{"formula": "monoclinic Hf6Zr2C3N5", "sg": "Cm, monoclinic", "case": "neutral Zr-on-Hf antisite (site 1 of 6), 48-atom cell, μ_i = μ_i(pure element)", "xc": "MACE-MPA-0 (machine-learned potential)", "formation enthalpy [eV]": 0.12}
{"formula": "orthorhombic HfTi3Ta4Si4", "sg": "Amm2, orthorhombic", "xc": "r2SCAN", "density [g/cm³]": 9.498, "⟨d_NN⟩ [Å]": 2.641, "lattice constant a [Å]": 5.341, "cell parameter along the b axis [Å]": 5.340, "cell parameter along the c axis [Å]": 14.20, "mean Ti–neighbor distance (5 nearest neighbors) [Å]": 2.703}
{"formula": "trigonal ZrMoSeTe3", "sg": "P3m1, trigonal", "xc": "r2SCAN+rVV10", "N(E) within ~0.4 eV of E_F [states/eV per atom]": 0.324}
{"formula": "HfZrGa6", "sg": "P4/mmm", "xc": "r2SCAN+rVV10", "N(E) within ~0.4 eV of E_F [states/eV per atom]": 0.373}
{"formula": "monoclinic HfTaNb2S8", "sg": "C2/m, monoclinic", "xc": "r2SCAN", "calculated E_gap [eV]": 0.00}
{"formula": "triclinic ZnAl2Se3Te", "sg": "P1, triclinic", "case": "neutral Al vacancy (site 2 of 2), 35-atom cell, μ_i = μ_i(pure element)", "xc": "r2SCAN+D4", "remark": "doubtful: it includes the strain energy of another functional's geometry", "formation enthalpy [eV]": 4.70}
{"formula": "Al3GaTeSeS2", "sg": "Pm", "xc": "HSE06", "m_e* [m_0]": 0.57}
{"formula": "rhombohedral In4GaAl2As7", "sg": "R3m, rhombohedral", "case": "neutral Ga-on-In antisite (site 4 of 4), 42-atom cell, μ_i = μ_i(pure element)", "xc": "r2SCAN", "formation enthalpy [eV]": -0.18}
{"formula": "orthorhombic Ti2VSi6", "sg": "C222, orthorhombic", "case": "neutral vanadium-on-Si antisite (next to 5 Si, 2 Ti and 3 V), simulation box of 36 atoms", "xc": "r2SCAN", "average outward displacement of the defect's nearest neighbors [Å]": 0.006, "maximum host-atom displacement [Å]": 0.061}
{"formula": "triclinic NiTeO2", "sg": "P1, triclinic", "case": "Au-for-Ni substitution (4-fold site), 1 out of 8", "xc": "r2SCAN", "calculated gap between the highest occupied and lowest unoccupied levels [eV]": 0.140, "calculated largest E_g near the Fermi energy [eV]": 0.300}
{"formula": "trigonal Mn6CN2", "sg": "P-31m, trigonal", "case": "Cl-for-N substitution, 1 out of 6", "xc": "r2SCAN+rVV10", "N(E) within ~0.4 eV of E_F [states/eV per atom]": 0.566, "near-E_F spin polarization [%]": -14.46, "total magnetization of the cell [Bohr magnetons]": 51.32, "max. atomic spin moment m_s [Bohr magnetons]": 2.881}
{"formula": "tetragonal iron diindium tetrasulfide", "sg": "I-42m, tetragonal", "xc": "HSE06", "remark": "doubtful: it includes the strain energy of another functional's geometry", "formation energy from the elements [eV per atom]": -0.71}
{"formula": "tetragonal Nb2TiMoC4 (100)", "sg": "I-4m2, tetragonal", "case": "film thickness 4.4 Å", "xc": "r2SCAN", "surface energy σ [J/m²]": 1.55}
{"formula": "YAgSe2", "sg": "P-421m", "case": "(001) surface, 8.6 Å film", "xc": "PBEsol", "surface energy σ [J/m²]": 0.42}
{"formula": "tetragonal CdHgSeTe", "sg": "P-4m2, tetragonal", "xc": "HSE06", "calculated largest E_g near the Fermi energy [eV]": 0.493, "calculated gap between the highest occupied and lowest unoccupied levels [eV]": 0.493}
{"formula": "monoclinic PtAg3 (010)", "sg": "C2/m, monoclinic", "case": "film thickness 4.2 Å", "xc": "r2SCAN+SOC", "remark": "doubtful: it includes the strain energy of another functional's geometry", "surface energy σ [J/m²]": 1.35}
{"formula": "HfZr5AlAs2", "sg": "Amm2", "xc": "LDA", "N(E) within ~0.4 eV of E_F [states/eV per atom]": 0.556}
{"formula": "monoclinic MgLi2SiSe2S2", "sg": "C2, monoclinic", "xc": "optB88-vdW", "volume per atom [Å^3/atom]": 22.0}
{"formula": "hexagonal Sr2Au3Al6", "sg": "P-62m, hexagonal", "xc": "HSE06", "remark": "doubtful: it includes the strain energy of another functional's geometry", "formation energy from the elements [eV per atom]": -0.52}
{"formula": "Na5LiO6", "sg": "R32", "xc": "PBEsol", "volume per atom [Å^3/atom]": 12.2}
{"formula": "tetragonal ErOs2Si2 (100)", "sg": "I4/mmm, tetragonal", "case": "film thickness 4.1 Å", "xc": "r2SCAN", "remark": "doubtful: the cell isn't fully relaxed", "E_vac − E_F [eV]": 4.52}
{"formula": "chalcopyrite copper indium ditelluride", "case": "Co-for-Cu substitution, 1 out of 8", "xc": "PBEsol", "remark": "doubtful: the moment doesn't fit the electron count, so bands are partly filled on this k-mesh", "total magnetization of the cell [Bohr magnetons]": 1.532, "max. atomic spin moment m_s [Bohr magnetons]": 1.340}
{"formula": "rhombohedral Na4AgI5 (11-20)", "sg": "R-3m, rhombohedral", "case": "film thickness 6.7 Å", "xc": "PET-OMat-S (machine-learned potential)", "surface energy σ [J/m²]": 0.17}
{"formula": "tetragonal SrZn2GeSi (100)", "sg": "I4mm, tetragonal", "case": "film thickness 6.5 Å", "xc": "N12", "remark": "doubtful", "N(E) within ~0.2 eV of E_F [states/eV per atom]": 0.474}
{"formula": "rhombohedral La8Ge3Se5", "sg": "R-3m, rhombohedral", "case": "S-for-Se substitution (site 1 of 3), 1 out of 10", "xc": "r2SCAN", "N(E) within ~0.4 eV of E_F [states/eV per atom]": 0.286}
{"formula": "hexagonal MoPt5", "sg": "P-62m, hexagonal", "case": "neutral Pt vacancy (next to 2 Mo and 10 Pt), supercell size: 36 atoms, chemical potential limit: Pt-rich", "xc": "HSE06", "remark": "doubtful: it includes the strain energy of another functional's geometry", "formation enthalpy [eV]": 1.14}
{"formula": "monoclinic CsVP2S7", "sg": "C2, monoclinic", "case": "neutral S vacancy (site 2 of 4), simulation box of 33 atoms", "xc": "PBEsol", "total magnetization of the cell [Bohr magnetons]": 6, "max. atomic spin moment m_s [Bohr magnetons]": 1.690}
{"formula": "InGa4Sb5", "sg": "Imm2", "case": "(100) surface, 6.6 Å film", "xc": "HLE16", "ionisation energy [eV]": 5.78}
{"formula": "monoclinic Mn4CrO8", "sg": "C2/m, monoclinic", "case": "neutral Cr-on-Mn antisite (site 1 of 3), 26-atom cell, μ_i = μ_i(pure element)", "xc": "r2SCAN", "remark": "not the ground state", "formation enthalpy [eV]": -0.76}
{"formula": "hexagonal Ti6PtGe2", "sg": "P-62m, hexagonal", "xc": "PET-OMat-S (machine-learned potential)", "polycrystalline shear modulus in the Voigt-Reuss-Hill approximation [GPa]": 54.66, "E_Hill [GPa]": 144.5, "C11 [GPa]": 220.9, "C12 [GPa]": 98.17, "C13 [GPa]": 113.0, "C33 [GPa]": 149.2}
{"formula": "tetragonal SrCuMnGe2 (100)", "sg": "I-4m2, tetragonal", "case": "film thickness 4.2 Å", "xc": "r2SCAN", "remark": "doubtful: it includes the strain energy of another functional's geometry", "surface energy σ [J/m²]": 1.06}
{"formula": "orthorhombic silver(I) tricyanomethanide", "sg": "Ima2, orthorhombic", "case": "two-dimensional (2D) nanosheet, layer count 1", "xc": "r2SCAN+D3(BJ)", "ionisation energy [eV]": 5.99}